Simulation summary

## clean Ru(0001), tetrakis(tert-butoxo)hafnium adsorbed on a full inhibitor layer of bis(dimethylamino)dimethylsilane (bound by SiMe2(NMe2)2 → SiC6H17N2* + ½ H2; 1.9 per nm²), 1.57 nm² cell
r²SCAN+rVV10 results
remark: not checked against measurements
non-dissociative adsorption energy (negative if bound): -0.94 eV